Simulation summary

HISS+SOC run on monoclinic Fr4AgAu3S4 (space group #12) (remark: doubtful: it includes the strain energy of another functional's geometry) finished: enthalpy of mixing ΔH_mix from the Cmcm end members FrAgS and FrAuS = -0.841 meV atom⁻¹